At the r2SCAN level, Y3LaS4 (Pm-3m) shows a nearest neighbours (La–S) of 2.82 Å and a nearest neighbours (Y–S) of 2.82 Å.
According to r2SCAN, InRhPt2 (I4/mmm) has a nearest neighbours (Pt–In) of 2.82 Å and a nearest neighbours (Pt–Rh) of 2.82 Å.
At the r2SCAN level, HfAm6O12 (R-3) shows a nearest neighbours (Hf–O) of 2.10 Å and a nearest neighbours (Am–O) of 2.24 Å.
According to r2SCAN, GaCoHf2 (P21/m) has a nearest neighbours (Co–Ga) of 2.58 Å and a nearest neighbours (Hf–Co) of 2.66 Å.
According to r2SCAN+rVV10, ScCsSe2 (R-3m) has a nearest neighbours (Sc–Se) of 2.74 Å and a nearest neighbours (Cs–Se) of 3.52 Å.
At the r2SCAN level, Au6Co3La14 (P3m1) shows a nearest neighbours (La–Co) of 2.32 Å and a nearest neighbours (La–Au) of 2.98 Å.
According to r2SCAN, Sn4AuRh (P4/mmm) has a nearest neighbours (Rh–Sn) of 2.77 Å and a nearest neighbours (Au–Sn) of 2.87 Å.
At the r2SCAN level, α-CaB2H8 (Fddd) shows a nearest neighbours (B–H) of 1.21 Å and a nearest neighbours (Ca–H) of 2.31 Å.
According to r2SCAN, Al16Co3Sc4 (P4/mmm) has a nearest neighbours (Co–Al) of 2.28 Å, a nearest neighbours (Al–Al) of 2.57 Å and a nearest neighbours (Sc–Al) of 2.91 Å.
At the r2SCAN level, Mn2Pd9As (P4/mmm) shows a nearest neighbours (Mn–Pd) of 2.74 Å, a nearest neighbours (Pd–As) of 2.76 Å and a nearest neighbours (Pd–Pd) of 2.76 Å.
At the r2SCAN+rVV10 level, AlHgTe2 (I4/mcm) shows a nearest neighbours (Al–Te) of 2.63 Å and a nearest neighbours (Hg–Te) of 3.16 Å.
At the r2SCAN level, Ag3GeO4 (P-43n) shows a nearest neighbours (Ge–O) of 1.77 Å and a nearest neighbours (Ag–O) of 2.29 Å.
According to r2SCAN, Pb2CaBa3 (Ibam) has a nearest neighbours (Ca–Pb) of 3.31 Å and a nearest neighbours (Ba–Pb) of 3.48 Å.
At the r2SCAN level, AlNi2Ti2Sb (I-42d) shows a nearest neighbours (Ti–Ni) of 2.44 Å, a nearest neighbours (Ni–Al) of 2.48 Å and a nearest neighbours (Ni–Sb) of 2.54 Å.
According to r2SCAN+U, V2NbTaO6 (R3) has a nearest neighbours (Ta–O) of 1.96 Å, a nearest neighbours (Nb–O) of 2.09 Å and a nearest neighbours (V–O) of 2.10 Å.
At the r2SCAN level, Ti8Bi2Sb (C2/m) shows a nearest neighbours (Ti–Ti) of 2.74 Å, a nearest neighbours (Ti–Sb) of 2.80 Å and a nearest neighbours (Ti–Bi) of 2.85 Å.